formula, space group, functional, E_f [eV atom⁻¹]
NaTl3Br4, Cmmm, MACE-MPA-0 (machine-learned potential), -1.17
ScZr3O, Pm-3m, r2SCAN meta-GGA, -1.17